DFT results

GaSc₄N₅ in Immm by PBEsol (remark: doubtful) → ε(0) 72
Sn₃Si₃N₈ in Cc by PBEsol → ε(0) 13
Al₃ZnMg₂Sb₃Te₃ in Cm by PBEsol → ε(0) 11
H8N2ClF in F-43m by PBEsol → ε(0) 30
Ga₄SeSTe₄ in Cm by PBEsol (remark: doubtful) → ε(0) 13
Pb₂SnTeO₄Br₂ in Amm2 by PBEsol → ε(0) 28
CuLiHPS₄ in P1 by PBEsol → ε(0) 10
monoclinic KO₃Cl by PBEsol → ε(0) 5 [experiment: static permittivity = 5.1 (298 K, at 60 MHz)]
Ca₁₀N₄SeS₃ in P1 by PBEsol → ε(0) 17
Cs2PtCl2Br2 in Pmm2 by r2SCAN+D3(BJ) → ε(0) 5
ZnMgSiO₄ in P2/m by PBEsol → ε(0) 15
stishovite (SiO₂) in P4₂/mnm by PBEsol → ε(0) 11 [experiment: SiO2 (amorphous, vitreous silica): static permittivity = 3.8 (293 K)]